First-principles data

We ran HSE06+rVV10 on r²SCAN+rVV10 geometries on isolated V atom on substrate-free 1H-MoSe2 single layer with two side-by-side through-thickness Se divacancies (as-landed position, N_sheet = 77 with PBC) and found that its highest filled level relative to the vacuum (on the atom's side) is -5.51 eV and its lowest empty level relative to the vacuum (on the atom's side) is -4.57 eV.

When one Sc atom on free-standing monolayer 1T-HfSe2 with two Se vacancies, one in each face and as close as they can be (where it lands, in a periodic sheet of 46 atoms) is calculated with HSE06+rVV10 on r²SCAN+rVV10 geometries (remark: the spin state depends on the k-mesh), the highest filled level relative to the vacuum (on the atom's side) is -4.49 eV and the lowest empty level relative to the vacuum (on the atom's side) is -4.23 eV.

We ran HSE06+rVV10 on r²SCAN+rVV10 geometries on Cd single atom + V_Se(top) + V_Se(bottom), nearest pair, in free-standing 1T-PtSe2 monolayer (as-landed position, N_sheet = 46 with PBC) and found that its highest filled level relative to the vacuum (on the atom's side) is -5.26 eV and its lowest empty level relative to the vacuum (on the atom's side) is -4.62 eV.

We ran r²SCAN+rVV10 on one cesium atom on an unsupported, defect-free monolayer of InSe (as-landed position, N_sheet = 64 with PBC) (remark: the spin state depends on the k-mesh) and found that its highest filled level relative to the vacuum (on the atom's side) is -3.09 eV and its lowest empty level relative to the vacuum (on the atom's side) is -3.03 eV.

When individual Cs atom on a free-standing 1H-MoTe2 membrane with a single-atom Mo vacancy (as-landed position, N_sheet = 62 with PBC) is calculated with HSE06+rVV10 on r²SCAN+rVV10 geometries, the highest filled level relative to the vacuum (on the atom's side) is -3.98 eV and the lowest empty level relative to the vacuum (on the atom's side) is -3.10 eV.

When one Ga atom on free-standing monolayer h-BN with a 21.8° tilt boundary of pentagons and heptagons, with N-N bonds (where it lands from above, in a periodic sheet of 96 atoms) is calculated with r²SCAN+rVV10 (remark: the cell has a second, opposite boundary), the highest filled level relative to the vacuum (on the atom's side) is -5.30 eV and the lowest empty level relative to the vacuum (on the atom's side) is -4.10 eV.

When one Zr atom on free-standing monolayer 1H-MoTe2 with one Mo vacancy (where it lands, in a periodic sheet of 62 atoms) is calculated with r²SCAN+rVV10, the highest filled level relative to the vacuum (on the atom's side) is -4.21 eV and the lowest empty level relative to the vacuum (on the atom's side) is -3.88 eV.

When one V atom on free-standing monolayer 1H-WSe2 with O in place of one Se of the upper face (where it lands from above, in a periodic sheet of 81 atoms) is calculated with HSE06+rVV10 on r²SCAN+rVV10 geometries, the highest filled level relative to the vacuum (on the atom's side) is -4.02 eV and the lowest empty level relative to the vacuum (on the atom's side) is -3.51 eV.